Simulation summary

formula & functional & bulk modulus [GPa] & experiment \\
\hline
InSb (indium antimonide) & r2SCAN+rVV10 & 46 & bulk modulus = 46.2 GPa \\